| crystal | functional | remark | Zr-Br distance in the transition state (breaking bond) [Å] | Br-Al distance in the transition state (forming bond) [Å] | magnitude of the transition state's imaginary frequency (rigid slab) [cm-1] | net Bader charge on the adsorbate in the transition state [e] | zero-point correction to the forward barrier [eV] |
|---|---|---|---|---|---|---|---|
| surface reaction ZrBr₄* + AlH₃* → AlH₃Br* + ZrBr₃* on Al-terminated D0_23-ZrAl₃(110) | rev-vdW-DF2 | the barrier may be too low, as DFT didn't follow the whole path; a much lower path may exist | 3.03 | 2.57 | 9 | -1.91 | -0.02 |